Simulation summary

crystal & symmetry & case & method & result \\
\hline
Al4N2PAs & I-42m & - & PET-OMat-S (machine-learned potential) & mean atomic volume 15.5 A^3/atom \\
monoclinic At₃Ca₅P₃Sr & Cm & under 6 GPa & DFT (PBEsol) & lowest q = 0 optical phonon frequency ν_opt (minus sign if imaginary) 60.70 cm⁻¹; mean high-frequency relative permittivity 7.326; orientationally averaged refractive index in the long-wavelength limit 2.707 \\
rhombohedral CsF₆Os & R3̄ & - & r2SCAN meta-GGA & highest spin moment of any atom 1.675 μB \\
trigonal C₂HfSi & P3m1 & under uniaxial strain of -0.5% in the [0001] direction & OFR2 & energy difference ΔE with respect to the unstrained lattice 0.192 meV/atom; longitudinal stress in uniaxial tension (+) or compression (−) -0.824 GPa \\